Simulation summary

crystal  space group  method  result
LaNbRu  P4/nmm  DFT-r2SCAN  electrons per atom (filled shells, Ru 4d) 7.3; band centre from the Fermi level (filled shells, Ru 4d) -2.55 eV
Ba3Au4In4  Immm  DFT-r2SCAN  electrons per atom (filled shells, Ba 5p) 6.0; band centre from the Fermi level (filled shells, Ba 5p) -14.04 eV; electrons per atom (filled shells, Au 5d) 9.7; band centre from the Fermi level (filled shells, Au 5d) -4.78 eV; electrons per atom (filled shells, In 5s) 1.4; band centre from the Fermi level (filled shells, In 5s) -5.38 eV
HfTiPd6  P4/mmm  DFT-r2SCAN  electrons per atom (filled shells, Hf 5d) 2.7; band centre from the Fermi level (filled shells, Hf 5d) -3.96 eV; electrons per atom (filled shells, Ti 3d) 2.6; band centre from the Fermi level (filled shells, Ti 3d) -3.06 eV; electrons per atom (filled shells, Pd 4d) 9.3; band centre from the Fermi level (filled shells, Pd 4d) -3.90 eV
Rh2FeSn  Fm-3m  DFT-r2SCAN  electrons per atom (filled shells, Rh 4d) 8.5; band centre from the Fermi level (filled shells, Rh 4d) -3.07 eV; electrons per atom (filled shells, Fe 3d) 6.5; band centre from the Fermi level (filled shells, Fe 3d) -3.88 eV; electrons per atom (filled shells, Sn 5s) 1.3; band centre from the Fermi level (filled shells, Sn 5s) -9.11 eV
Hf4Ni4Si7  I4/mmm  DFT-r2SCAN  electrons per atom (filled shells, Hf 5d) 3.3; band centre from the Fermi level (filled shells, Hf 5d) -2.92 eV; electrons per atom (filled shells, Ni 3d) 8.9; band centre from the Fermi level (filled shells, Ni 3d) -2.88 eV; electrons per atom (filled shells, Si 3p) 2.9; band centre from the Fermi level (filled shells, Si 3p) -4.40 eV
Cu6Fe2SnS8  P-4m2  DFT-r2SCAN  electrons per atom (filled shells, Cu 3d) 9.7; band centre from the valence band top (filled shells, Cu 3d) -2.29 eV; electrons per atom (filled shells, Fe 3d) 6.5; band centre from the valence band top (filled shells, Fe 3d) -3.88 eV; electrons per atom (filled shells, Sn 5s) 1.2; band centre from the valence band top (filled shells, Sn 5s) -9.03 eV
Ca3Cu6Al2  Im-3m  DFT-r2SCAN  electrons per atom (filled shells, Cu 3d) 9.8; band centre from the Fermi level (filled shells, Cu 3d) -3.24 eV; electrons per atom (filled shells, Al 3p) 3.1; band centre from the Fermi level (filled shells, Al 3p) -2.59 eV
Sc2AlGe  P21/m  DFT-r2SCAN  electrons per atom (filled shells, Ge 4p) 3.3; band centre from the Fermi level (filled shells, Ge 4p) -2.83 eV
Cs2Li3AlO4  Ibam  DFT-r2SCAN  electrons per atom (filled shells, Cs 5p) 5.9; band centre from the valence band top (filled shells, Cs 5p) -7.62 eV; electrons per atom (filled shells, Al 3p) 0.8; band centre from the valence band top (filled shells, Al 3p) -2.34 eV; electrons per atom (filled shells, O 2p) 5.4; band centre from the valence band top (filled shells, O 2p) -1.24 eV
C17H18O2  P21  r2SCAN+rVV10  electrons per atom (filled shells, C 2p) 2.8; band centre from the valence band top (filled shells, C 2p) -4.47 eV; electrons per atom (filled shells, H 1s) 0.7; band centre from the valence band top (filled shells, H 1s) -4.97 eV; electrons per atom (filled shells, O 2p) 4.6; band centre from the valence band top (filled shells, O 2p) -3.24 eV
Mg2Ag2Ga  C2/m  DFT-r2SCAN  electrons per atom (filled shells, Ag 4d) 9.8; band centre from the Fermi level (filled shells, Ag 4d) -5.42 eV; electrons per atom (filled shells, Ga 4s) 1.5; band centre from the Fermi level (filled shells, Ga 4s) -6.37 eV; electrons per atom (filled shells, Ga 4p) 3.0; band centre from the Fermi level (filled shells, Ga 4p) -3.05 eV
triclinic LiTiO(PO4)  -  DFT-r2SCAN  electrons per atom (filled shells, Ti 3d) 1.9; band centre from the valence band top (filled shells, Ti 3d) -2.94 eV; electrons per atom (filled shells, P 3p) 1.0; band centre from the valence band top (filled shells, P 3p) -5.21 eV; electrons per atom (filled shells, O 2p) 5.0; band centre from the valence band top (filled shells, O 2p) -2.55 eV
RbTlSiSeS2  C2/m  r2SCAN+rVV10  electrons per atom (filled shells, Rb 4p) 6.0; band centre from the valence band top (filled shells, Rb 4p) -10.50 eV; electrons per atom (filled shells, Tl 6s) 1.9; band centre from the valence band top (filled shells, Tl 6s) -3.98 eV; electrons per atom (filled shells, Tl 6p) 1.0; electrons per atom (filled shells, Si 3p) 2.2
La5Sn2C2  Pbam  DFT-r2SCAN  electrons per atom (filled shells, Sn 5p) 3.0; band centre from the Fermi level (filled shells, Sn 5p) -1.53 eV; electrons per atom (filled shells, C 2p) 3.0; band centre from the Fermi level (filled shells, C 2p) -3.92 eV
Ta5Ga2C3  R-3m  DFT-r2SCAN  electrons per atom (filled shells, Ta 5d) 3.9; band centre from the Fermi level (filled shells, Ta 5d) -3.93 eV; electrons per atom (filled shells, Ga 4s) 1.1; band centre from the Fermi level (filled shells, Ga 4s) -6.95 eV; electrons per atom (filled shells, Ga 4p) 2.2; band centre from the Fermi level (filled shells, Ga 4p) -3.61 eV
BaMgB2O5  C2  DFT-r2SCAN  electrons per atom (filled shells, Ba 5p) 5.9; band centre from the valence band top (filled shells, Ba 5p) -10.16 eV; electrons per atom (filled shells, B 2p) 1.1; band centre from the valence band top (filled shells, B 2p) -4.18 eV; electrons per atom (filled shells, O 2p) 5.1; band centre from the valence band top (filled shells, O 2p) -2.41 eV
C12H24Ca2N6NiO24  P-1  r2SCAN+U+rVV10  electrons per atom (filled shells, N 2p) 2.8; band centre from the valence band top (filled shells, N 2p) -5.44 eV; electrons per atom (filled shells, H 1s) 0.4; band centre from the valence band top (filled shells, H 1s) -7.02 eV
CsLaTe3O8  P-1  DFT-r2SCAN  electrons per atom (filled shells, Te 5s) 1.3; band centre from the valence band top (filled shells, Te 5s) -7.90 eV; electrons per atom (filled shells, Te 5p) 1.9; band centre from the valence band top (filled shells, Te 5p) -4.01 eV; electrons per atom (filled shells, O 2p) 5.0; band centre from the valence band top (filled shells, O 2p) -2.25 eV
YCuOSe  P4/nmm  DFT-r2SCAN  electrons per atom (filled shells, Y 4d) 1.3; band centre from the valence band top (filled shells, Y 4d) -4.44 eV; electrons per atom (filled shells, Cu 3d) 9.8; band centre from the valence band top (filled shells, Cu 3d) -2.09 eV; electrons per atom (filled shells, O 2p) 4.9; band centre from the valence band top (filled shells, O 2p) -4.11 eV
NiGe  P6/mmm  DFT-r2SCAN  electrons per atom (filled shells, Ni 3d) 8.9; band centre from the Fermi level (filled shells, Ni 3d) -2.59 eV; electrons per atom (filled shells, Ge 4s) 1.5; band centre from the Fermi level (filled shells, Ge 4s) -9.38 eV; electrons per atom (filled shells, Ge 4p) 2.8; band centre from the Fermi level (filled shells, Ge 4p) -4.32 eV
Ce3Ni2B2N3  I4/mmm  DFT-r2SCAN  electrons per atom (filled shells, Ce 5d) 1.8; band centre from the Fermi level (filled shells, Ce 5d) -3.16 eV; electrons per atom (filled shells, Ce 4f) 1.0; band centre from the Fermi level (filled shells, Ce 4f) -1.00 eV; electrons per atom (filled shells, Ni 3d) 8.7; band centre from the Fermi level (filled shells, Ni 3d) -2.48 eV
V3SI3Br4  Cm  r2SCAN+U+rVV10  electrons per atom (filled shells, Br 4p) 5.4; band centre from the valence band top (filled shells, Br 4p) -3.00 eV
C14H10Br2N2  P2_1/c  r2SCAN+rVV10  electrons per atom (filled shells, C 2p) 2.8; band centre from the valence band top (filled shells, C 2p) -4.88 eV; electrons per atom (filled shells, H 1s) 0.7; band centre from the valence band top (filled shells, H 1s) -5.89 eV; electrons per atom (filled shells, N 2p) 3.3; band centre from the valence band top (filled shells, N 2p) -3.73 eV
LiCO2Br  Pmmn  r2SCAN+rVV10  electrons per atom (filled shells, C 2p) 1.7; band centre from the valence band top (filled shells, C 2p) -7.07 eV; electrons per atom (filled shells, O 2p) 4.5; band centre from the valence band top (filled shells, O 2p) -5.64 eV; electrons per atom (filled shells, Br 4p) 5.8; band centre from the valence band top (filled shells, Br 4p) -0.79 eV
C14H20N2S2  P-1  r2SCAN+rVV10  electrons per atom (filled shells, C 2p) 2.9; band centre from the valence band top (filled shells, C 2p) -5.05 eV; electrons per atom (filled shells, H 1s) 0.7; band centre from the valence band top (filled shells, H 1s) -5.45 eV; electrons per atom (filled shells, N 2p) 3.2; band centre from the valence band top (filled shells, N 2p) -4.81 eV
La8CoIr2  C2/m  DFT-r2SCAN  electrons per atom (filled shells, La 5d) 2.2; band centre from the Fermi level (filled shells, La 5d) -1.59 eV; electrons per atom (filled shells, La 4f) 0.2; band centre from the Fermi level (filled shells, La 4f) -1.70 eV; electrons per atom (filled shells, Co 3d) 7.9; band centre from the Fermi level (filled shells, Co 3d) -1.77 eV
Tl6AtBr5  C2/m  r2SCAN+rVV10  electrons per atom (filled shells, Tl 6s) 1.9; band centre from the valence band top (filled shells, Tl 6s) -4.10 eV; electrons per atom (filled shells, Tl 6p) 0.8; electrons per atom (filled shells, At 6p) 5.1; band centre from the valence band top (filled shells, At 6p) -1.40 eV; electrons per atom (filled shells, Br 4p) 5.4
Pd2AuGa4  C2/m  DFT-r2SCAN  electrons per atom (filled shells, Ga 4p) 2.0; band centre from the Fermi level (filled shells, Ga 4p) -3.68 eV
AgMg5O6  C2/m  DFT-r2SCAN  electrons per atom (filled shells, Ag 4d) 9.5; band centre from the valence band top (filled shells, Ag 4d) -3.46 eV; electrons per atom (filled shells, O 2p) 5.4; band centre from the valence band top (filled shells, O 2p) -2.81 eV
Cs2PdCl2F2  Cmmm  r2SCAN+rVV10  electrons per atom (filled shells, F 2p) 5.7; band centre from the valence band top (filled shells, F 2p) -3.58 eV
Y3Co6Sn5  Immm  DFT-r2SCAN  electrons per atom (filled shells, Sn 5p) 3.0; band centre from the Fermi level (filled shells, Sn 5p) -3.15 eV
KSrYWO6  F-43m  DFT-r2SCAN  electrons per atom (filled shells, K 3p) 6.0; band centre from the valence band top (filled shells, K 3p) -11.53 eV; electrons per atom (filled shells, Y 4d) 1.3; band centre from the valence band top (filled shells, Y 4d) -2.67 eV; electrons per atom (filled shells, W 5d) 3.0; band centre from the valence band top (filled shells, W 5d) -4.13 eV